Calculated properties

## monoclinic Sr<sub>2</sub>NdTaO<sub>6</sub> (strontium neodymium tantalum oxide) (space group P2<sub>1</sub>/c), F substituting for O, site 4e at 0.18 0.04 0.27, in the growth that favours it most
r²SCAN with HSE06 band edges results
remark: further charges may be stable
ΔE<sub>f</sub>(q = +1) with the Fermi energy at the VBM: -3.40 eV
ΔE<sub>f</sub>(q = 0) with the Fermi energy at the VBM: 1.44 eV

## orthorhombic distrontium silicide (space group Pnma), Li at an interstitial site, in the growth that favours it most
r²SCAN with HSE06 band edges results
ΔE<sub>f</sub>(q = +1) with the Fermi energy at the VBM: 0.12 eV
ΔE<sub>f</sub>(q = 0) with the Fermi energy at the VBM: 0.93 eV